First-principles data

Pb2SSe (R3m) by PET-OMat-S (machine-learned potential) (remark: doubtful: it relaxed to a cell whose proportions differ from the given one's by over 8%) => E_f -0.4 eV per atom
ZrVMn (Imma, No. 74) by r²SCAN (remark: doubtful: it includes the strain energy of another functional's geometry) => E_f 0.0 eV per atom
ordered W0.5Mo0.5O2 (Cm, No. 8) by DFT-LDA => E_f -2.4 eV per atom
CdIBr (P4/nmm, No. 129) by PW91 (remark: doubtful: it includes the strain energy of another functional's geometry) => E_f -0.5 eV per atom
Ba2RuTaO6 (Fm-3m) by GGA-PBE => E_f -2.4 eV per atom
HFeO2 (C2/c) by r²SCAN (remark: doubtful: it includes the strain energy of another functional's geometry) => E_f -1.4 eV per atom; vs measured: HFeO2 (goethite (α), Pnma): formation enthalpy -559.3 kJ/mol (298 K)
Sn2ZnO3 (P4/nmm) by DFT-LDA (remark: doubtful: it includes the strain energy of another functional's geometry) => E_f -1.4 eV per atom
RuCo3Ni (R3m) by PET-OMat-S (machine-learned potential) => E_f 0.1 eV per atom
LaYAl2O6 (P4/mmm, No. 123) by DFT-LDA => E_f -3.7 eV per atom
gamma′-Fe4C by MACE-MPA-0 (machine-learned potential) => E_f 0.1 eV per atom
SnWO5 (I4mm, No. 107) by PW91 => E_f -1.7 eV per atom
Mg2SrSn2S5 (I4/mmm) by GGA-PBE => E_f -1.1 eV per atom